Computed values

A complex of a boron substitutional on silicon and a phosphorus substitutional on silicon in low quartz (SiO2) (net magnetization 1 μB (q = -1), 0 μB (q = -2), metastable geometry for q = -1) was studied in HISS (remark: one charge is never the lowest (negative U); the pair isn't bound at some charges; one vibration describes it poorly; such barriers missed their lab check, and real ones can be far lower), where its classical electron-capture energy barrier from the crossing of the configuration-coordinate curves, initial charge -1 equals 0.12 eV, its activation barrier for capture of an electron at charge -1, Marcus model equals 0.05 eV and its Marcus barrier height for hole trapping at the defect with charge -2 equals 1.00 eV. A complex of a vacancy on the hafnium sublattice and a vacancy on the oxygen sublattice in monoclinic HfO2 (3-coordinate O site, mean O–Hf bond length 2.08 Å, spin-only moments 1 μB (charge -1) and 0 μB (charge -2)) was studied in DD-r2SCAN (remark: one charge is never the lowest (negative U); the carrier changes its orbital on the way; such barriers missed their lab check, and real ones can be far lower), where its classical electron-capture energy barrier from the crossing of the configuration-coordinate curves, initial charge -1 equals 1.44 eV and its activation barrier for capture of an electron at charge -1, Marcus model equals 1.39 eV. A complex of zinc at a substitutional site and a cobalt interstitial in diamond cubic Si [Fd-3m] (total magnetic moment 0 μB for q = +1 and 1 μB for q = 0) was studied in DD-r2SCAN (remark: may be a broken-symmetry spin state; the spin is unsure; the carrier changes its orbital on the way; from an extrapolated curve; such barriers missed their lab check, and real ones can be far lower), where its classical h⁺ capture barrier (CCD curve crossing, q_initial = 0) equals 0.00 eV and its Marcus barrier height for hole trapping at the defect with charge 0 equals 0.00 eV. Within HISS, a complex of an indium substitutional on zinc and a vacancy on the zinc sublattice in wurtzite ZnO [P63mc] (total magnetic moment 2 μB for q = +1 and 1 μB for q = 0) (remark: from an extrapolated curve; such barriers missed their lab check, and real ones can be far lower) is found to have a classical electron-capture energy barrier from the crossing of the configuration-coordinate curves, initial charge +1 of 0.40 eV and a classical h⁺ capture barrier (CCD curve crossing, q_initial = 0) of 0.00 eV. A complex of a fluorine substitutional on nitrogen and a sulfur substitutional on nitrogen in wurtzite GaN [P63mc] (net magnetization 0 μB (q = +3), 1 μB (q = +2), metastable geometry for q = +3) was studied in HISS (remark: one charge is never the lowest (negative U); the pair isn't bound at some charges; one vibration describes it poorly; from an extrapolated curve; such barriers missed their lab check, and real ones can be far lower), where its classical electron-capture energy barrier from the crossing of the configuration-coordinate curves, initial charge +3 equals 0.00 eV, its activation barrier for capture of an electron at charge +3, Marcus model equals 0.00 eV and its Marcus barrier height for hole trapping at the defect with charge +2 equals 0.17 eV. A complex of a zirconium substitutional on gallium and a vacancy on the gallium sublattice in beta-Ga2O3 (Ga sites with 4 O ligands, mean bond length 1.84 Å, and 4 O ligands, mean bond length 1.84 Å, net spin moment 2 μB when the charge is 0 and 1 μB when it is -1) was studied in HSE06 (remark: it has rearranged away from the named sites; one charge is never the lowest (negative U); the carrier changes its orbital on the way; the host also self-traps holes; from an extrapolated curve; such barriers missed their lab check, and real ones can be far lower), where its classical h⁺ capture barrier (CCD curve crossing, q_initial = -1) equals 0.09 eV. A complex of a titanium substitutional on silicon and a hydrogen interstitial in 4H-SiC [P63mc] (Si k-site, spin moment 1 μB at q = 0, 0 μB at q = -1, not the ground-state structure at q = 0 but a metastable one) was studied in HSE06 (remark: one charge is never the lowest (negative U); such barriers missed their lab check, and real ones can be far lower), where its classical electron-capture energy barrier from the crossing of the configuration-coordinate curves, initial charge 0 equals 1.70 eV, its activation barrier for capture of an electron at charge 0, Marcus model equals 2.23 eV, its classical h⁺ capture barrier (CCD curve crossing, q_initial = -1) equals 0.16 eV and its Marcus barrier height for hole trapping at the defect with charge -1 equals 0.05 eV. Within r2SCAN, a tin substitutional on magnesium in rocksalt MgO (total magnetic moment 0 μB for q = +2 and 1 μB for q = +1) (remark: one charge is never the lowest (negative U); from an extrapolated curve; such barriers missed their lab check, and real ones can be far lower) is found to have a classical electron-capture energy barrier from the crossing of the configuration-coordinate curves, initial charge +2 of 0.04 eV, an activation barrier for capture of an electron at charge +2, Marcus model of 0.02 eV and a Marcus barrier height for hole trapping at the defect with charge +1 of 0.87 eV. Within r2SCAN, F on O's site in α-Al2O3 [R-3c] (net spin 1 μB at charge 0 and 0 μB at charge -1) (remark: one charge is never the lowest (negative U); it has rearranged away from the named sites; one vibration describes it poorly; such barriers missed their lab check, and real ones can be far lower) is found to have a classical h⁺ capture barrier (CCD curve crossing, q_initial = -1) of 2.44 eV. Mn on Ti's site in rutile TiO2 [P42/mnm] (net spin 4 μB at charge -1 and 5 μB at charge -2) was studied in HSE06 (remark: the carrier changes its orbital on the way; depends on the cell's size; the host also self-traps holes; from an extrapolated curve; such barriers missed their lab check, and real ones can be far lower), where its classical h⁺ capture barrier (CCD curve crossing, q_initial = -2) equals 0.25 eV. Within DD-r2SCAN, Mn on Zr's site in monoclinic ZrO2 [P21/c] (net spin 4 μB at charge +1 and 3 μB at charge 0) (remark: the spin is unsure; the host also self-traps holes; from an extrapolated curve; such barriers missed their lab check, and real ones can be far lower) is found to have a classical h⁺ capture barrier (CCD curve crossing, q_initial = 0) of 0.00 eV and a Marcus barrier height for hole trapping at the defect with charge 0 of 0.00 eV. S on O's site in HfZrO4 [Pc] (on the O site with 2 Hf + 2 Zr neighbours at a mean 2.19 Å, net spin 1 μB at charge +5 and 0 μB at charge +4, in a metastable form at charge +4) was studied in HISS (remark: it has rearranged away from the named sites; one charge is never the lowest (negative U); an unsure charge correction; one vibration describes it poorly; a lower structure may be missing; the host also self-traps holes; such barriers missed their lab check, and real ones can be far lower), where its classical h⁺ capture barrier (CCD curve crossing, q_initial = +4) equals 0.02 eV and its Marcus barrier height for hole trapping at the defect with charge +4 equals 0.05 eV. A molybdenum substitutional on titanium in tetragonal SrTiO3 [I4/mcm] (total magnetic moment 2 μB for q = 0 and 3 μB for q = -1) was studied in r2SCAN (remark: the carrier changes its orbital on the way; depends on the cell's size; may include a distortion of the host itself; from an extrapolated curve; such barriers missed their lab check, and real ones can be far lower), where its classical h⁺ capture barrier (CCD curve crossing, q_initial = -1) equals 1.29 eV. A nitrogen substitutional on oxygen in hafnon (HfSiO4) (net magnetization 0 μB (q = +5), 1 μB (q = +4), metastable geometry for q = +4) was studied in DD-r2SCAN (remark: it has rearranged away from the named sites; the same atoms are lower as another defect; a lower electronic state was found; an unsure charge correction; one vibration describes it poorly; such barriers missed their lab check, and real ones can be far lower), where its classical h⁺ capture barrier (CCD curve crossing, q_initial = +4) equals 0.90 eV. Within HSE06, Mo on In's site next to interstitial H in bixbyite In2O3 [Ia-3] (on the In site with 6 O neighbours at a mean 2.19 Å, net spin 1 μB at charge +3 and 2 μB at charge +2) (remark: the pair isn't bound at some charges; the host also self-traps holes; from an extrapolated curve; such barriers missed their lab check, and real ones can be far lower) is found to have a classical h⁺ capture barrier (CCD curve crossing, q_initial = +2) of 0.28 eV and a Marcus barrier height for hole trapping at the defect with charge +2 of 0.21 eV. An osmium substitutional on tin in cassiterite (SnO2) (total magnetic moment 3 μB for q = +1 and 2 μB for q = 0) was studied in HISS (remark: such barriers missed their lab check, and real ones can be far lower), where its classical electron-capture energy barrier from the crossing of the configuration-coordinate curves, initial charge +1 equals 0.14 eV, its activation barrier for capture of an electron at charge +1, Marcus model equals 0.13 eV, its classical h⁺ capture barrier (CCD curve crossing, q_initial = 0) equals 1.18 eV and its Marcus barrier height for hole trapping at the defect with charge 0 equals 1.12 eV. Within r2SCAN, a palladium substitutional on gallium in CuAu-I ordered In0.5Ga0.5As (total magnetic moment 1 μB for q = 0 and 0 μB for q = -1) (remark: one charge would lose its carrier to a band; such barriers missed their lab check, and real ones can be far lower) is found to have a classical electron-capture energy barrier from the crossing of the configuration-coordinate curves, initial charge 0 of 0.03 eV.